DFT results

DFT-PBEsol predicts that WMo3 (P4/mmm) has a near-Fermi-level density of states (DOS, window half-width ≈ 0.2 eV) of 0.545 states/eV per atom, an average v_F of 4.829 10⁵ m/s, a directionally averaged bare plasma frequency of 7.935 eV, a free-carrier plasma energy in the ab plane of 8.004 eV, an intraband plasma frequency ω_p (E ∥ c) of 7.795 eV and an orientationally averaged ρλ figure of merit of 6.712 10⁻¹⁶ Ω m².